Calculated properties

## formation of Ta(NH₂)(HI)I₂* from Ta(NH₃)I₃* on the N-terminated (10-11) facet of ε-phase TaN
r2SCAN+rVV10//rev-vdW-DF2 results
remark: the same calculation in rev-vdW-DF2 missed its lab check; only an estimate, as no saddle converged
activation barrier from the adsorbed reactant: 2.52 eV

## dissociation of adsorbed CH₃C(CH₂)NC into adsorbed CH₂C(CH₂)NC and H on the Ni/Si-terminated NiSi(111) surface
rev-vdW-DF2 results
remark: this method missed its lab check; the surface itself rearranges; the barrier may be far too high, as the path may not begin at the reactant's lowest pose
activation barrier from the adsorbed reactant: 1.34 eV

## SiI* → I* + Si* on the Si-terminated (111) surface of CoSi₂
RPBE//rev-vdW-DF2 results
activation barrier from the adsorbed reactant: 0.72 eV

## MoCl₅(a) → MoCl₄(a) + Cl(a) on the Mo(110) surface with a preadsorbed oxygen density of 10.7 atoms/nm², surface cell area 1.12 nm²
optB88-vdW//rev-vdW-DF2 results
remark: the same calculation in rev-vdW-DF2 missed its lab check on clean surfaces' barriers; the layer rearranges into a higher form than its reference, and a lower one may exist; it may split as it lands; the layer has a lower arrangement that the search missed; further bonds break past the saddle
activation barrier from the adsorbed reactant: 0.60 eV

## surface decomposition of Al(C₂H₅)₂I* to Al(C₂H₅)₂* + I* on the Al termination of Al₃Ta(110)
optB88-vdW//rev-vdW-DF2 results
remark: the same calculation in rev-vdW-DF2 missed its lab check
activation barrier from the adsorbed reactant: 0.28 eV
energy of the transition state relative to the gas-phase reactant: -1.49 eV

## the reaction Hacac* → acac* + H* on Ir(111), Hacac: acetylacetone (enol), acac: acetylacetonate
optB88-vdW//rev-vdW-DF2 results
remark: the same calculation in rev-vdW-DF2 missed its lab check
activation barrier from the adsorbed reactant: 0.54 eV
energy of the transition state relative to the gas-phase reactant: -0.94 eV

## O-transfer step from adsorbed CHCCCH₂CHCO to the Rh(211) surface, CHCCCH₂CHCO* → CHCCCH₂CHC* + O*
r2SCAN+rVV10//rev-vdW-DF2 results
remark: the same calculation in rev-vdW-DF2 missed its lab check; the slab's lower magnetic state isn't used
activation barrier from the adsorbed reactant: 0.78 eV

## surface decomposition of AlH(CH₃)₂Br* to AlH(CH₃)₂* + Br* on the Al termination of Al₃Ti(110)
RPBE//rev-vdW-DF2 results
activation barrier from the adsorbed reactant: 0.16 eV

## CH₃CHCH₂_ad → CH₂CHCH₂_ad + H_ad on RhSi(011) (MnP-type, Si-terminated, axes b < a < c)
rev-vdW-DF2 results
remark: this method missed its lab check
activation barrier from the adsorbed reactant: 0.62 eV
energy of the transition state relative to the gas-phase reactant: -0.34 eV

## the reaction CH2CHCHCH* → CHCHCHCH* + H* on Al-terminated θ-CuAl2(001)
optB88-vdW//rev-vdW-DF2 results
remark: the same calculation in rev-vdW-DF2 missed its lab check
activation barrier from the adsorbed reactant: 1.31 eV

## reaction SiBr* → Br* + Si* on Si-terminated hexagonal MoSi2(10-11)
RPBE//rev-vdW-DF2 results
activation barrier from the adsorbed reactant: 0.63 eV

## H-transfer step from adsorbed CH₃NC(CH₃)O to the Ru(10-11) surface, CH₃NC(CH₃)O* → CH₃NC(CH₂)O* + H*
r2SCAN+rVV10//rev-vdW-DF2 results
remark: the same calculation in rev-vdW-DF2 missed its lab check
activation barrier from the adsorbed reactant: 0.57 eV

## O-transfer step from adsorbed OCHC(O)O to the Cu(111) surface, OCHC(O)O* → CHC(O)O* + O*
rev-vdW-DF2 results
remark: this method missed its lab check
activation barrier from the adsorbed reactant: 1.80 eV

## surface decomposition of SiFN(CH₃)₂* to SiN(CH₃)₂* + F* on the Si termination of TaSi₂(10-12)
rev-vdW-DF2 results
remark: this method missed its lab check
activation barrier from the adsorbed reactant: 0.96 eV

## dissociation of adsorbed CHNH into adsorbed CNH and H on the N/Ti-terminated TiN(100) surface
optB88-vdW//rev-vdW-DF2 results
remark: the same calculation in rev-vdW-DF2 missed its lab check
activation barrier from the adsorbed reactant: 1.48 eV

## the reaction CNH2* → CNH* + H* on Si/Ti-terminated Ti5Si3(0001)
r2SCAN+rVV10//rev-vdW-DF2 results
remark: the same calculation in rev-vdW-DF2 missed its lab check; run without spin, with rev-vdW-DF2's change with spin added; the program warned about an electronic state; the barrier may be too low, as DFT didn't follow the whole path
activation barrier from the adsorbed reactant: 0.90 eV

## cleavage of adsorbed CH₃CHCH₂ into adsorbed CH₃CHCH and one H adatom on the Si-terminated (021) face of TiSi₂ in the C49 structure (lattice constants ordered a < c < b)
r2SCAN+rVV10//rev-vdW-DF2 results
remark: the same calculation in rev-vdW-DF2 missed its lab check; the barrier may be too low, as DFT didn't follow the whole path
activation barrier from the adsorbed reactant: 0.94 eV
energy of the transition state relative to the gas-phase reactant: -0.38 eV

## elementary step SiH₃N(C(CH₃)(NCH(CH₃)₂))(CH(CH₃)₂)* → SiH₃* + iPr-AMD* over Co(0001), iPr-amd: N,N'-diisopropylacetamidinate
r2SCAN+rVV10//rev-vdW-DF2 results
remark: the same calculation in rev-vdW-DF2 missed its lab check; the path may rise further; it probably has a faster way to split; only an estimate, as no saddle converged; further bonds break past the saddle
activation barrier from the adsorbed reactant: 0.24 eV
energy of the transition state relative to the gas-phase reactant: -0.46 eV

## SiCl₃N(CH₃)₂_ads → SiCl₂N(CH₃)₂_ads + Cl_ads on silicon-terminated tetragonal WSi₂(112)
RPBE//rev-vdW-DF2 results
remark: the reactant is unbound in this method, so this means little
activation barrier from the adsorbed reactant: 0.81 eV

## reaction Co(acac)2* → Co(CH3C(O)CHC(CH2)O)(acac)* + H* on Co/Si-terminated CoSi(100), acac: acetylacetonate
RPBE//rev-vdW-DF2 results
activation barrier from the adsorbed reactant: 0.86 eV
energy of the transition state relative to the gas-phase reactant: 0.64 eV

## CH₃CH(CH₂)CH₃ ligand loss from Al(CH₃CH(CH₂)CH₃)(Me-amd)* to give Al(Me-amd)* and CH₃CH(CH₂)CH₃* on the Al/Rh termination of RhAl(110), Me-amd: N,N'-dimethylacetamidinate
RPBE//rev-vdW-DF2 results
activation barrier from the adsorbed reactant: 0.37 eV

## the reaction CH2NH2* → CH2NH* + H* on Si-terminated ZrSi2(021) (axes c < a < b)
rev-vdW-DF2 results
remark: this method missed its lab check
activation barrier from the adsorbed reactant: 1.30 eV

## RuH₂(PF₃)₄_ads → RuH₂(PF₃)₃_ads + PF₃_ads step on the Ru/Si-terminated surface of CsCl-type RuSi(110)
rev-vdW-DF2 results
remark: this method missed its lab check
activation barrier from the adsorbed reactant: 0.16 eV
energy of the transition state relative to the gas-phase reactant: -0.68 eV

## MoO₂(NH₂)* dissociation to MoO₂* + NH₂* on β-Mo₂N(001) (Mo/N termination)
optB88-vdW//rev-vdW-DF2 results
remark: the same calculation in rev-vdW-DF2 missed its lab check
activation barrier from the adsorbed reactant: 0.63 eV